Calculations on Al<sub>4</sub>SbAs<sub>3</sub> (Pm-3m, No. 221) with OFR2 (remark: doubtful: the cell and its end members may not have kept one structure) yield an enthalpy of mixing ΔH<sub>mix</sub> from the Fm-3m end members AlAs and AlSb of 54.63 meV atom⁻¹.